DFT results

| Crystal | Symmetry | System | Method | Remark | Energy measured from that of the Cm ordering with an unlike-pair fraction of 100% [meV per atom] |
|---|---|---|---|---|---|
| Li2AgTaSeS3 | Cc | - | TM | doubtful: it includes the strain energy of another functional's geometry | 146.0 |
| Si$_4$CSn$_2$Ge | P1 | Cm order with 33% unlike pairs | HSE | doubtful: it includes the strain energy of another functional's geometry | 9.775 |